DFT results

Formula  Symmetry  Case  Theory  Remark  Result
Ag6InAl  P4/mmm  Pb replacing Ag (next to 8 Ag, 2 Al and 2 In), 1 in every 24 substituted  r2SCAN meta-GGA  -  energy of substitution 0.82 eV
SrSn2Te3  C2/m  (010) surface, 20.5 Å film  PET-OMAD-S (machine-learned potential)  -  surface energy γ 0.44 J/m^2
Sn5Ge7  P3  As replacing Ge (next to 4 Sn), 1 in every 21 substituted  DFT-LDA  doubtful: it includes the strain energy of another functional's geometry  energy of substitution 0.01 eV
Sr2Cu6As5  I4/mmm  neutral native Sr interstitial, 26 atoms/cell  DFT-LDA  -  density of states within about 0.4 eV of the Fermi energy 0.256 states/eV per atom